Calculated properties

## AlMe2(OiPr) adsorbed on amorphous SiO2 with 4.1 OH per nm², coverage 0.69 per nm², reacted: split into AlC4H10O (on O) and CH3 (on Si), 1 Al-C bond opened
r2SCAN+rVV10 results
remark: this method missed its lab check; one small patch, and a learned potential made the glass; counts from the monomer, though the vapour can be largely dimers; the surface is metastable, as it has a lower form; other products may be lower
reactive adsorption energy relative to the gas-phase molecule (negative = exothermic): -2.31 eV

## benzaldehyde adsorbed on Si(100)-(2×1), with one Cl on each dimer atom, coverage 0.85 per nm², reacted: its O on 1 Si, 1 of its C on 1 Si, inserted into a surface bond, and in the surface 1 Si-Si bond opened
HSE06-D3//r2SCAN+rVV10 results
remark: not checked against measurements; other products may be lower
reactive adsorption energy relative to the gas-phase molecule (negative = exothermic): -1.01 eV